Calculated properties

At the HSE06-D3(BJ)//r2SCAN+rVV10 level, the etch reaction AlF3(s) + Hhfac(g) → AlF2(hfac)(g) + HF(g) of AlF3 bulk phase (space group R-3c) (remark: only r2SCAN+rVV10 has a lab check's verdict) shows an overall reaction energy per atom removed of 2.20 eV.

According to r2SCAN+rVV10, the reaction Al* + 3 F* + NMe3(g) → Al vacancy + AlF3(NMe3)(g) at a top Al atom (originally bonded to 3 O and 3 F) on surface-fluorinated α-Al2O3(0001), 15.3 F nm⁻² (cell area 1.37 nm²) (remark: not checked against measurements) has an overall reaction energy per atom removed of 2.73 eV.

At the ωB97M-V//r2SCAN+rVV10 level, the etch reaction HfF4(s) + 2 CO(g) → HfF4(CO)2(g) of bulk HfF4 (space group C2/c) (remark: only r2SCAN+rVV10 has a lab check's verdict) shows an overall reaction energy per atom removed of 2.21 eV.

According to r2SCAN+rVV10, the reaction Ni* + 2 Cl* + 2 THF(g) → Ni vacancy + NiCl2(THF)2(g) at a top Ni atom (originally bonded to 5 Cl) on (10-14)-oriented NiCl2 surface (cell area 1.44 nm²) (remark: not checked against measurements) has an overall reaction energy per atom removed of 1.40 eV.

At the rev-vdW-DF2//r2SCAN+rVV10 level, the etch reaction HfF4(s) + 2 CH3SH(g) → HfF2(SCH3)2(g) + 2 HF(g) of HfF4 bulk phase (space group C2/c) (remark: only r2SCAN+rVV10 has a lab check's verdict) shows an overall reaction energy per atom removed of 3.82 eV.

At the RPBE//r2SCAN+rVV10 level, the reaction Hf* + 4 F* + 3 CH3OH(g) → Hf vacancy + HfF(OCH3)3(g) + 3 HF(g) at a top Hf atom (originally bonded to 5 F and 1 O) on amorphous HfO2 with 6.7×10¹⁴ F atoms/cm² (cell area 1.19 nm²) (remark: r2SCAN+rVV10 missed its lab check on which materials etch; one patch of a glass that a learned potential made; the surface is metastable, as it has a lower form) shows an overall reaction energy per atom removed of 3.00 eV.

According to r2SCAN+rVV10, the reaction La* + 3 F* + 3 Si(CH3)3(OCH3)(g) → La vacancy + La(OCH3)3(g) + 3 SiF(CH3)3(g) at a top La atom (originally bonded to 9 F) on (0001)-oriented LaF3 surface (cell area 1.33 nm²) (remark: this method missed its lab check on which materials etch) has an overall reaction energy per atom removed of 6.65 eV.

According to RPBE//r2SCAN+rVV10, the reaction Hf* + 4 CH3OH(g) → Hf vacancy holding 4 H + Hf(OCH3)4(g) at a top Hf atom (originally bonded to 6 O) on clean (-111)-oriented slab of monoclinic HfO2 (cell area 1.31 nm²) (remark: r2SCAN+rVV10 missed its lab check on which materials etch) has an overall reaction energy per atom removed of -0.64 eV.

At the ωB97M-V//r2SCAN+rVV10 level, the reaction Ga* + 3 CH3COOH(g) → Ga vacancy holding 3 H + Ga(CH3COO)3(g) at a top Ga atom (originally bonded to 3 O) on clean β-Ga2O3(010) (cell area 1.37 nm²) (remark: r2SCAN+rVV10 missed its lab check on which materials etch; the surface is metastable, as it has a lower form) shows an overall reaction energy per atom removed of -3.51 eV.

According to rev-vdW-DF2//r2SCAN+rVV10, the etch reaction ZnO(s) + 2 HCl(g) + THF(g) → ZnCl2(THF)(g) + H2O(g) of bulk ZnO (space group P63mc) (remark: only r2SCAN+rVV10 has a lab check's verdict) has an overall reaction energy per atom removed of -0.82 eV.